First-principles data

formula; space group; system; theory; remark; result
tetragonal AlN2Ti; I41/amd, no. 141; Cl in an interstitial position (Cl_i), other low-lying configuration, Cl substitutes for a kicked-out N, surrounded by 3 Al, 3 Ti, 5 N, distorted N sublattice, 0.24 Å off nearest ideal N site; r²SCAN; "not checked against measurements; the small cell strains the interstitial, raising its energy"; energy relative to r2SCAN's most stable site (Cl next to 3 Al, 3 Ti and 5 N, host N displaced off the lattice sites), without zero-point energy 0.15 eV
A-type La2O3; -; defect pair of F substituting for O and Hf substituting for La (F_O–Hf_La), net charge -1, electron spin 1/2, host O site with 6 bonds to La averaging 2.73 Å, symmetry close to C1; PBEsol on HSE06 geometries; the cell is far too small for this state; "combined contribution of all fluorine atoms to the net spin magnetisation 0.00 electrons; combined contribution of all hafnium atoms to the net spin magnetisation 0.01 electrons; combined contribution of all lanthanum atoms to the net spin magnetisation 0.58 electrons; combined contribution of all oxygen atoms to the net spin magnetisation 0.41 electrons"
cubic AlAs; F-43m, no. 216; interstitial Cu at the core of the 30° Shockley partial dislocation with Al core atoms, Burgers vector 1/6⟨112⟩, line along ⟨110⟩, glide plane (111), core structure: glide set, with its core atoms paired along the line, one defect per 16.1 Å of line; r²SCAN; -; "shortest interatomic distance to Cu at the core in charge state +1 2.37 Å; Löwdin charge on Cu at the dislocation core in charge state +1 0.80 e; distance of the lowest-energy site from the dislocation core centre, charge state +1 1.4 Å; excess Voronoi volume of its most stable site in the clean dislocation core, for charge state +1 3.6 %"
octafluorocyclobutane adsorbed on hydroxylated monoclinic HfO2(001), with 7.6 bridging OH per nm²; -; coverage 0.95 per nm², intact; rev-vdW-DF2//r2SCAN+rVV10; not checked against measurements; ΔE_ads (negative means binding) -0.32 eV